According to GGA-PBEsol, Hf4Sn2Bi5Sb (space group Fmm2) has a mean density of states in a window of roughly ±0.4 eV centred on EF of 0.411 states/eV per atom, a Hill shear modulus of 41.76 GPa, an aggregate Young's modulus Y (VRH) of 108.0 GPa, a Γ-point frequency of the computational cell's topmost phonon branch of 188.3 1/cm, a mixing enthalpy with respect to P-4m2 Hf2SnSb3 and P-4m2 Hf2SnBi3 of 12.93 meV atom⁻¹ and a VRH Poisson's ratio of 0.293.

According to WC, Sr3Ca2Bi2O2 (space group P-4m2, tetragonal) (remark: doubtful: it includes the strain energy of another functional's geometry) has a ΔEf of -1.78 eV atom⁻¹.

According to GGA-PBEsol, KBa2PO (space group P4/mmm, tetragonal) has a bulk modulus K of 45 GPa.

According to HSE, Be2Zn3Se4Te (space group R3m) has a calculated band gap of 2.53 eV.

According to GGA-PBEsol, ScZrW4 (space group F-43m, cubic) ((111) in-plane biaxial strain of -2.25%) (remark: without LO-TO splitting) has a highest optical phonon frequency at Γ of 278 1/cm.

At the r2SCAN+SOC level, Ca2Sb (space group P4/nmm, tetragonal) shows a ΔEf of -0.95 eV atom⁻¹.

At the PBEsol0+SOC level, Mg2STe (space group P3m1, trigonal) shows a calculated band gap of 2.60 eV.

At the MS-B86bl level, CaCdAsH (space group P63mc) shows an electron band mass of 0.14 m0.

At the GGA-PBEsol level, AlB2-type YB2 (space group P6/mmm, hexagonal) shows a ΔEf of -0.63 eV atom⁻¹.

At the LDA level, SnSiO4 (space group Cmmm, orthorhombic) shows a calculated band gap of 1.97 eV.

According to HSE, Rb2Ga2SiGe (space group Amm2, orthorhombic) has an atomic volume of 30.0 Å³/atom.

At the PET-OMat-S (machine-learned potential) level, Ca2Co3Au (space group R-3m, rhombohedral) shows a ΔEf of -0.10 eV atom⁻¹.